First-principles data

## orthorhombic Pd₅Co (space group #65)
DFT (PBEsol) results
longitudinal wave velocity of the polycrystalline aggregate: 5.124 km/s
transverse acoustic velocity v_T in polycrystalline form: 2.554 km/s
Debye temperature (elastic): 353.8 K

## orthorhombic ZnCd₂MgTe₄ (space group #25)
DFT (PBEsol) results
longitudinal wave velocity of the polycrystalline aggregate: 3.416 km/s
transverse acoustic velocity v_T in polycrystalline form: 1.689 km/s
Debye temperature (elastic): 177.2 K

## orthorhombic InFe₂B₂ (space group #65)
DFT (PBEsol) results
remark: not the ground state
longitudinal wave velocity of the polycrystalline aggregate: 5.860 km/s
transverse acoustic velocity v_T in polycrystalline form: 2.882 km/s
Debye temperature (elastic): 445.5 K

## triclinic Sn₃Zn₄GeN₈ (space group #1)
DFT (PBEsol) results
longitudinal wave velocity of the polycrystalline aggregate: 6.220 km/s
transverse acoustic velocity v_T in polycrystalline form: 3.349 km/s
Debye temperature (elastic): 475.3 K

## cubic RhMnTiGe (space group #216)
MACE-MPA-0 (machine-learned potential) results
longitudinal wave velocity of the polycrystalline aggregate: 5.728 km/s
transverse acoustic velocity v_T in polycrystalline form: 3.052 km/s
Debye temperature (elastic): 424.3 K

## RuAl (space group R-3m)
PET-OMAD-S (machine-learned potential) results
longitudinal wave velocity of the polycrystalline aggregate: 6.453 km/s
transverse acoustic velocity v_T in polycrystalline form: 3.499 km/s
Debye temperature (elastic): 492.4 K

## HfRhCo4 (space group F-43m)
MACE-MPA-0 (machine-learned potential) results
longitudinal wave velocity of the polycrystalline aggregate: 5.218 km/s
transverse acoustic velocity v_T in polycrystalline form: 2.695 km/s
Debye temperature (elastic): 383.0 K

## hexagonal AlNiMo (space group #187)
DFT (PBEsol) results
longitudinal wave velocity of the polycrystalline aggregate: 6.014 km/s
transverse acoustic velocity v_T in polycrystalline form: 2.763 km/s
Debye temperature (elastic): 391.0 K

## ZnCuSi (space group F-43m)
SevenNet-l3i5 (machine-learned potential) results
longitudinal wave velocity of the polycrystalline aggregate: 4.515 km/s
transverse acoustic velocity v_T in polycrystalline form: 1.904 km/s
Debye temperature (elastic): 257.1 K

## orthorhombic Au₂V (space group #71)
HSE06 hybrid DFT results
remark: not the ground state; doubtful: it relaxed to a cell whose proportions differ from the given one's by over 8%
longitudinal wave velocity of the polycrystalline aggregate: 3.366 km/s
transverse acoustic velocity v_T in polycrystalline form: 1.628 km/s
Debye temperature (elastic): 210.8 K

## Sc6As2PSe3 (space group C2/m)
HSE06 hybrid DFT results
longitudinal wave velocity of the polycrystalline aggregate: 6.133 km/s
transverse acoustic velocity v_T in polycrystalline form: 3.641 km/s
Debye temperature (elastic): 443.1 K

## YSc3S4 (space group Pm-3m)
r2SCAN meta-GGA results
longitudinal wave velocity of the polycrystalline aggregate: 6.751 km/s
transverse acoustic velocity v_T in polycrystalline form: 3.785 km/s
Debye temperature (elastic): 472.3 K

## triclinic AgCuMo₈ (space group #2)
DFT (PBEsol) results
longitudinal wave velocity of the polycrystalline aggregate: 5.737 km/s
transverse acoustic velocity v_T in polycrystalline form: 2.661 km/s
Debye temperature (elastic): 360.3 K

## orthorhombic Nb₂Ta₂CN (space group #44)
DFT (PBEsol) results
longitudinal wave velocity of the polycrystalline aggregate: 5.412 km/s
transverse acoustic velocity v_T in polycrystalline form: 2.701 km/s
Debye temperature (elastic): 378.1 K

## Zn6TiO8 (space group Fm-3m)
SevenNet-l3i5 (machine-learned potential) results
longitudinal wave velocity of the polycrystalline aggregate: 5.991 km/s
transverse acoustic velocity v_T in polycrystalline form: 2.808 km/s
Debye temperature (elastic): 425.6 K

## cubic Ni₄ScSb (space group #216)
PET-OMat-S (machine-learned potential) results
longitudinal wave velocity of the polycrystalline aggregate: 4.944 km/s
transverse acoustic velocity v_T in polycrystalline form: 2.332 km/s
Debye temperature (elastic): 326.3 K

## BaCoIn3 (space group Pm-3m)
SOGGA results
longitudinal wave velocity of the polycrystalline aggregate: 3.973 km/s
transverse acoustic velocity v_T in polycrystalline form: 2.263 km/s
Debye temperature (elastic): 257.9 K

## monoclinic Ca₄TeSIBr (space group #10)
HSE06 hybrid DFT results
longitudinal wave velocity of the polycrystalline aggregate: 3.766 km/s
transverse acoustic velocity v_T in polycrystalline form: 2.184 km/s
Debye temperature (elastic): 234.3 K

## orthorhombic BiSbO₃ (space group #33)
DFT (PBEsol) results
longitudinal wave velocity of the polycrystalline aggregate: 2.795 km/s
transverse acoustic velocity v_T in polycrystalline form: 1.755 km/s
Debye temperature (elastic): 223.2 K

## cubic Ru₆Hf₂B (space group #225)
SevenNet-0 (machine-learned potential) results
longitudinal wave velocity of the polycrystalline aggregate: 5.007 km/s
transverse acoustic velocity v_T in polycrystalline form: 2.082 km/s
Debye temperature (elastic): 286.4 K

## Ba6ZrSe8 (space group Fm-3m)
PET-OMAD-S (machine-learned potential) results
longitudinal wave velocity of the polycrystalline aggregate: 3.682 km/s
transverse acoustic velocity v_T in polycrystalline form: 2.059 km/s
Debye temperature (elastic): 207.3 K

## K2TiRuO6 (space group Fm-3m)
SevenNet-0 (machine-learned potential) results
longitudinal wave velocity of the polycrystalline aggregate: 7.920 km/s
transverse acoustic velocity v_T in polycrystalline form: 4.269 km/s
Debye temperature (elastic): 616.5 K

## orthorhombic Zn₃Sc₆CdMg₂ (space group #65)
DFT (PBEsol) results
longitudinal wave velocity of the polycrystalline aggregate: 5.134 km/s
transverse acoustic velocity v_T in polycrystalline form: 2.854 km/s
Debye temperature (elastic): 348.7 K

## WMoGeSi3 (space group Amm2)
DFT (PBEsol) results
longitudinal wave velocity of the polycrystalline aggregate: 7.227 km/s
transverse acoustic velocity v_T in polycrystalline form: 4.566 km/s
Debye temperature (elastic): 625.1 K